{"formula": "WAl₅", "sg": "#182", "xc": "DFT-PBEsol", "volume [Å³ per atom]": 15.1}
{"formula": "Sc₅Au", "sg": "#12", "xc": "DFT-r2SCAN", "energy of formation [eV per atom]": -0.27}
{"formula": "SrCaSb₂N₂", "sg": "#6", "xc": "DFT-PBEsol", "calculated band gap [eV]": 0.00}
{"formula": "Al₄Te₃SeAt₄", "sg": "#1", "case": "2 GPa", "xc": "DD-PBE0", "calculated band gap [eV]": 1.90}